Simulation summary

r2SCAN gives an O atom (bonded to 2 In and 2 Zn; 2.70 Å from the defect) at an O vacancy holding two H (charge 0; as two H on metals; the missing O was bonded to 1 In and 3 Zn; nearest metals Zn at 2.1 Å, Zn at 2.1 Å, Zn at 2.3 Å, In at 2.3 Å and Zn at 3.2 Å) in non-crystalline In-Zn oxide of metal composition In:Zn = 1:3 (remark: not checked against measurements; a learned potential made the glass; with the core hole its sign may differ) an O 1s binding energy shift in the initial-state approximation, relative to the O mean in the pristine film of 0.10 eV and an initial-state O 1s core-level shift (CLS) from the same atom's binding energy in the pristine structure of 0.02 eV.

r2SCAN+rVV10 gives 1,2,4-triazole adsorbed on bare θ-TaN(0001), ending in Ta (not dissociated, surface concentration 1.12E14 cm-2) (remark: the surface is metastable, as it has a lower form) a shortest C(adsorbate)-Ta(surface) bond length of 2.19 Å, a shortest N(adsorbate)-Ta(surface) bond length of 2.16 Å, a largest change in carbon-nitrogen bond length on adsorption of 0.137 Å, a largest adsorption-induced change in N-N bond length of 0.132 Å and a largest change in carbon-hydrogen bond length on adsorption of 0.030 Å.

transition-state theory on HSE06-D3(BJ)//r2SCAN+rVV10 predicts that the reaction Ru(tmm)(CO)3 → Ru(tmm)(CO)2* + CO (Ru(tmm)(CO)3 = tricarbonyl(trimethylenemethane)ruthenium) at a full inhibitor layer of dichlorodimethylsilane (bound by SiMe2Cl2 + H* → SiC2H6Cl* + HCl; 2.6 per nm²), less one molecule per cell, on amorphous Si3N4 surface with 4.3 NH2 nm⁻² and 4.3 NH nm⁻² (supercell area 1.16 nm², p_gas = 10 Pa) (remark: not checked against measurements; an unconfirmed saddle; its edge-sharing tetrahedra may be unusually reactive; one patch of a glass that a learned potential made; the slab has a lower form; with estimated vibrations) has an activation energy for reaction out of the adsorbed state from the Arrhenius equation at 250 °C of 1.83 eV, a log10(k/s⁻¹) from the adsorbed state at 250 °C of -4.2, a log10(k_−1/s⁻¹) for the reverse step at 250 °C of 7.1 and a log10 of the probability of reaction per gas-surface collision at 250 °C of -16.9.

transition-state theory on rev-vdW-DF2//r2SCAN+rVV10 predicts that the reaction Hf(NMe2)4 → Hf(NMe2)3* + NMe2* (Hf(NMe2)4 = tetrakis(dimethylamido)hafnium) at a full inhibitor layer of 3-hexyne (bound by hexyne → C6H9* + ½ H2; 3.0 per nm²) on bare Pt(111) (1.67 nm² cell, gas at 10 Pa) (remark: not checked against measurements; from a constrained structure, not a true saddle; with estimated vibrations) has a log10(k/s⁻¹) from the adsorbed state at 250 °C of -36.5.